Simulation summary

Crystal  Space group  Case  Method  Average DOS within approximately ±0.4 eV of the Fermi level [states/eV per atom]
Ca-Mg compound Ca₄Mg₃  R3̄, no. 148  neutral point defect Ca_Mg, 28 atoms/cell  HISS  0.702